DD-r2SCAN predicts that Ti(C) in diamond (C) (overall spin moment 1 μB when the defect charge is +1, 0 μB when it is 0) has a mass-weighted displacement ΔQ between charge states +1 and 0 of 0.67 amu^½ Å and a largest single-atom relaxation between charge states +1 and 0 of 0.12 angstrom. HSE06 gives Ga on Al's site next to interstitial H in α-Al2O3 in R-3c (charge 0, spin 1/2, about C3 symmetry, nucleus: Al with 6 O at 1.89 to 1.96 Å and 1 H at 1.96 Å, 1.96 Å from the atom with the most spin) (remark: this charge is never the stable one; the isotropic part lacks core polarization) a ²⁷Al Fermi contact coupling A_iso of -25.7 MHz and a ²⁷Al anisotropic hyperfine constant b (A∥ = a + 2b) of 2.02 MHz.